Calculated properties

formula & case & method & remark & ¹⁷O C_Q [MHz] \\
\hline
amorphous InGaZnO4 & O atom (bonded to 1 In, 1 Ga and 1 Zn; to 1 In, 1 Ga and 2 Zn without the defect; 2.60 Å from the defect) at an O vacancy holding one H (charge +1; as H on metal; the missing O was bonded to 1 In, 1 Ga and 1 Zn; nearest metals Zn at 1.9 Å, Ga at 2.0 Å, In at 2.2 Å, Ga at 2.6 Å and Ga at 2.9 Å) & HSE06 on r2SCAN geometries & such values missed their lab check; a learned potential made the glass & 4.24 \\